Computed values

rhombohedral AlLaO3, at p = 12 GPa by DFT-PBEsol => static dielectric constant 22 [measured: AlLaO3 (perovskite, R-3c) at ambient pressure: static permittivity 23 (ceramic, at microwave frequency)]
ordered Ga0.25Al0.75N (P-4m2), at p = 10 GPa by DFT-PBEsol => static dielectric constant 8
ZrS2 (P-3m1), -1% biaxial strain in the (0001) plane by PBE+D3(BJ) => static dielectric constant 37 [measured: unstrained ZrS2 (P-3m1): static permittivity 34.5 (in the basal plane, infrared reflectivity)]
ordered Ba0.5Sr0.5Zr0.5Ti0.5O3 (Pmm2) by DFT (LDA) => static dielectric constant 67
SnZrBa2O6 (P4/mmm) by DFT-PBEsol (remark: doubtful) => static dielectric constant 31
InNaCs2F6 (Fm-3m) by DFT-PBEsol => static dielectric constant 8
Ga2InLuO6 (P-3m1) by DFT-PBEsol => static dielectric constant 16
InBN2 (P3m1) by DFT-PBEsol (remark: doubtful) => static dielectric constant 23